Simulation summary

[r²SCAN+rVV10] BCl3 adsorbed on fluorinated monoclinic ZrO2(001), with 7.5 bridging F per nm², coverage 0.93 per nm², intact (remark: partly dissociated, with a bond stretched by over 18%): deformation energy of the surface = 0.91 eV, deformation energy of the adsorbate = 2.12 eV, interaction energy of the deformed adsorbate and surface = -4.39 eV, nonlocal dispersion term of the adsorption energy = -0.40 eV, zero-point energy change on adsorption = 0.03 eV, highest harmonic wavenumber of the adsorbate = 962 cm-1
[DD-r²SCAN] β-Ga2O3 [C2/m], Zr on Ga's site next to interstitial O, in its lowest form at each charge (remark: not checked against measurements): transition level above valence band (+1/-1) = 3.11 eV, pressure coefficient of the transition level's height above the valence band (+1/-1) = 11 meV/GPa, pressure coefficient of the transition level's depth below the conduction band (+1/-1) = 34 meV/GPa
[rev-vdW-DF2] the reaction Co(CH2CHCH2)(CO)3* → Co(CO)3* + CH2CHCH2* on Si-terminated CoSi2(111) precovered with 5.4 CH3 per nm², 1.49 nm² cell (remark: the barrier may be far too high, as the path may not begin at the reactant's lowest pose; the surface itself rearranges; a lower path may have been missed): Co-C distance in the transition state (breaking bond) = 2.79 Å, magnitude of the transition state's imaginary frequency (rigid slab) = 76 cm-1, net Bader charge on the adsorbate in the transition state = -0.79 e, zero-point correction to the forward barrier = -0.08 eV
[transition-state theory on r²SCAN+rVV10] β-Si3N4(10-10) (NH2: 4.5 nm⁻², NH: 4.5 nm⁻²), etch step (*N)3SiF + HF(g) → (*N)2SiF2 + *NH (HF breaking the Si-N back bond, with a neighbouring group of the surface as the proton's relay), 1.32 nm² slab model (remark: this method missed its lab check on barriers): log10 of the rate of crossing the barrier in s⁻¹ (from the gas at 1 Torr, per free site, 250 °C) = -7.5, log10 of the rate of crossing the barrier in s⁻¹ (from the gas at 1 Torr, per free site, 600 °C) = -3.4, log10 of the rate constant of crossing the barrier in s⁻¹ (from the adsorbed state, 25 °C) = -20.8, log10 of the rate constant of crossing the barrier in s⁻¹ (from the adsorbed state, 250 °C) = -6.5, log10 of the rate constant of crossing the barrier in s⁻¹ (from the adsorbed state, 600 °C) = 1.2
[binary-encounter-Bethe (BEB) theory on G0W0 levels//ωB97X-D3(BJ)] gaseous CF3CH=CHCF3, name: (E)-1,1,1,4,4,4-hexafluoro-2-butene (remark: not checked against measurements): total electron-impact ionization cross section at 15 eV = 0.249 Å², total electron-impact ionization cross section at 20 eV = 1.79 Å², total electron-impact ionization cross section at 30 eV = 5.90 Å², total electron-impact ionization cross section at 50 eV = 10.6 Å², total electron-impact ionization cross section at 70 eV = 12.6 Å², total electron-impact ionization cross section at 100 eV = 13.5 Å²
[r²SCAN] additional O atom in a-Ni50Zr50, in one cell, at the highest saddle of the easiest endless path, with nearby atoms Ni 1.99, Zr 2.08, Zr 2.21, Zr 2.46, Zr 2.50 Å away, without zero-point energy (remark: not checked against measurements; for H in metallic glasses such barriers are mostly above the measured ones; a learned potential made the glass): activation energy of permeation (per atom, from triplet O2 gas) = -3.61 eV
[HSE] interstitial H near the HfO2–InP(001) interface (In-terminated InP), 4.5 Å into the InP from interface 2, the lower cation-terminated (001) face of InP against HfO2, bonded to 1 H at charge +1, bonded to 1 In at charge -1 (remark: one site in one model; shallow levels aren't counted; the defect moves or rebonds away from this site; its depth differs with its charge): stable charge across the gap of InP = 1 e
[PBEsol on r²SCAN geometries] interstitial Mg atom in amorphous SiOC with 9% C and no H, mean of per-cell minimum-energy sites (remark: not checked against measurements; the glass is a bond-switching model; a charge between them is left out, as it didn't stay on the guest): transition level above valence band (+2/0) = 2.23 eV